ωB97X-D3(BJ) gives gaseous TiCl4(OMe2) (name: tetrachloro(dimethyl ether)titanium) a maximum bond angle θ(Cl-Ti-O) of 177 °.